Calculated properties

Crystal, Case, Functional, Remark, ⁶⁷Zn C_Q [MHz]
a-InGaZnO4 obtained at a quenching rate of 3 K ps⁻¹, "Zn atom (bonded to 5 O; 2.42 Å from the defect) at interstitial H (charge +1; as a hydroxyl; nearest metals Zn at 2.3 Å, Ga at 2.4 Å, Zn at 2.4 Å, In at 2.6 Å and Zn at 2.7 Å)", LAK on r2SCAN geometries, such values missed their lab check; a learned potential made the glass, -28.5